- Ir4NiSi2 (space group R-3m), +3% biaxial strain in the (0001) plane: PET-OMAD-S (machine-learned potential) cell volume per atom 13.9 Å³ per atom
- orthorhombic ordered ZrPTe0.5Se0.5 (space group Imm2): BEEF-vdW lowest Γ-point phonon frequency excluding acoustic modes (imaginary reported as negative) 106.2 cm⁻¹
- orthorhombic ZnPt2In (space group Pmm2): HISS lowest Γ-point phonon frequency excluding acoustic modes (imaginary reported as negative) 43.34 cm⁻¹
- tetragonal Ti3Zn2Al (space group P4/mmm): DFT-PBEsol cell volume per atom 15.1 Å³ per atom
- tetragonal Ta3Nb4 (space group I4/mmm), (110) biaxial strain, ε = -0.75%: r2SCAN+D3(BJ) cell volume per atom 17.6 Å³ per atom
- cubic Lu4O (space group Pm-3m): DFT-r2SCAN ΔE_f -1.13 eV/atom
- trigonal CoBi2O6 (space group P-31m): PET-OMat-S (machine-learned potential) G_VRH 39.81 GPa, isotropic Young's modulus in the Voigt–Reuss–Hill (VRH) scheme 105.4 GPa, elastic stiffness c11 207.5 GPa, elastic stiffness c12 105.4 GPa, elastic stiffness c13 66.44 GPa, elastic stiffness c33 97.99 GPa
- hexagonal CsCdP (space group P63/mmc): vdW-DF3-opt1 G_VRH 20.25 GPa, isotropic Young's modulus in the Voigt–Reuss–Hill (VRH) scheme 50.28 GPa, elastic stiffness c11 81.03 GPa, elastic stiffness c12 30.00 GPa, elastic stiffness c13 11.36 GPa
- trigonal InGaAlN3 (space group P3m1), +1% uniaxial strain parallel to [0001]: DFT-r2SCAN cell volume per atom 12.5 Å³ per atom
- cubic Ba2AuP (space group Fm-3m): M06-HF computed min. direct gap 5.047 eV
- VPd (space group Pmma), +0.75% uniaxial strain along [100]: MACE-MPA-0 (machine-learned potential) lowest Γ-point phonon frequency excluding acoustic modes (imaginary reported as negative) 66.97 cm⁻¹
- monoclinic ZrTaC (space group P21/m): DFT-r2SCAN density of states within about 0.2 eV of the Fermi energy 0.683 states/eV per atom, Drude ħω_p (rms average over x, y and z) 3.709 eV, direction-averaged ρλ 13.12 10⁻¹⁶ Ω m²